{"formula": "orthorhombic YV2Fe5Co5", "sg": "No. 44", "xc": "r²SCAN with spin–orbit coupling", "orbital moments (spins along c, Y) [μB]": -0.014, "orbital moments (spins along b, Y) [μB]": -0.012}
{"formula": "MnSbO4", "sg": "I41md", "xc": "r²SCAN+U", "other spins edge below the valence band top [eV]": 1.13, "other spins edge above the conduction band bottom [eV]": 0.91}
{"formula": "α-germanium monotelluride", "xc": "r²SCANh", "elastic constant C33 [GPa]": 29.2, "elastic constant C44 [GPa]": 27.9, "elastic constant C66 [GPa]": 35.6}
{"formula": "monoclinic IrPt2Ge4", "sg": "No. 12", "case": "iridium-193 Mössbauer spectra", "xc": "r²SCAN", "quadrupole splitting (Ir) [mm/s]": 3.66, "field gradient Vzz (Ir) [×10²¹ V/m²]": 21.8, "field gradient's asymmetry (Ir)": 0.75}